Within PBE, RuCuAl [F-43m] (+3% biaxial strain in the (111) plane, other dimensions held) is found to have a lowest zone-centre optic mode frequency (negative when imaginary) of 176.0 cm⁻¹.